Simulation summary

NaLiZnO2 (space group C2/m), (100) surface, 15.8 Å film by HISS -> theoretical minimum direct band gap 4.197 eV
Cd3HgSe2S2 (space group Amm2, orthorhombic) by HSE12 -> atomic volume 27.2 A^3/atom
YScO3 (space group R-3, rhombohedral), (10-11)-oriented surface, d_slab = 18.2 Å by r²SCAN+D3(BJ)-ATM -> theoretical minimum direct band gap 3.743 eV
MnNiSn (space group F-43m, cubic), (110)-oriented surface, d_slab = 4.1 Å by HSE06 hybrid DFT (remark: doubtful: it includes the strain energy of another functional's geometry) -> surface energy γ 1.21 J/m²
Y3AlO6 (space group R-3, rhombohedral), neutral yttrium interstitial, 40-atom supercell, elemental reference states by DFT-LDA (remark: doubtful: it includes the strain energy of another functional's geometry) -> energy of formation 4.36 eV
Ti6RuFe (space group I4/mmm, tetragonal), (100)-oriented surface, d_slab = 6.3 Å by DFT (PBEsol) -> N(E) within ~0.2 eV of EF 1.125 states/eV per atom
Mg2RhAu (space group Fm-3m), neutral Au vacancy, 32-atom cell, from the pure elements by r²SCAN+SOC (remark: doubtful: it includes the strain energy of another functional's geometry) -> energy of formation 1.54 eV
Hf2Nb2CoNiGe4 (space group Cm, monoclinic) by DFT (PBEsol) -> ΔEf -0.63 eV atom⁻¹
Ti2GaGe3 (space group Pm, monoclinic) by OFR2 -> N(E) within ~0.4 eV of EF 0.350 states/eV per atom
TiPd14Sn (space group P4/mmm, tetragonal), neutral titanium antisite on the palladium site (site 3 of 5), 32-atom supercell, elemental reference states by PET-OMat-S (machine-learned potential) -> energy of formation -2.37 eV
WCoGe (space group P-62m, hexagonal), (10-10)-oriented surface, d_slab = 10.4 Å by HSE06 hybrid DFT -> theoretical E_gap 0.00 eV
RuCo2NiAl4 (space group P4/mmm, tetragonal) by MVS -> theoretical E_gap 0.00 eV
Mg6La2Si3 (space group P31m, trigonal), zirconium replacing lanthanum, 1/12 substitution by r2SCAN meta-GGA -> length of lattice vector a 8.187 angstrom, c 4.326 angstrom, average bond length at the dopant site (15 nearest neighbors) 3.399 angstrom, change in average atomic volume -1.266 %
Fe3Pd4Ni (space group I4/mmm, tetragonal) by DFT (PBEsol) -> total magnetic moment per atom 1.38 μB per atom
Nb5Ru6Pd (space group Immm, orthorhombic), (001)-oriented surface, d_slab = 12.7 Å by HSEsol -> theoretical E_gap 0.00 eV
IrNi5 (space group P-62m, hexagonal), (10-10)-oriented surface, d_slab = 11.3 Å by DFT (PBEsol) -> N(E) within ~0.2 eV of EF 1.666 states/eV per atom, spin polarization ratio near the Fermi energy -47.66 %, max. atomic spin moment ms 0.774 μB